DFT results

## trigonal PtZrSnSe₆ (P3̄1c)
B3PW91 results
remark: doubtful: it includes the strain energy of another functional's geometry
E − E(P312 ordering): 2.488 meV/atom